We ran r²SCAN shifted to the HSE06 gap on NaScP2O7 (P21/c) and found that its onset of direct absorption at 1 per μm is 7.22 eV, its theoretical onset above band gap is 0.09 eV, its onset of direct absorption at 10 per μm is 7.36 eV, its direct absorption at 589 nm is 0.00 per μm and its efficiency of an ideal solar cell 0.5 μm thick by direct absorption is 0.0 %.